Calculated properties

| Crystal | Space group | System | Theory | Remark | Energy relative to the FM-initialized state [meV per Cr atom] |
|---|---|---|---|---|---|
| AuPd$_3$Cr | C2/c | AFM stacking of FM (001) layers | r²SCAN | doubtful: it includes the strain energy of another functional's geometry | -112.9 |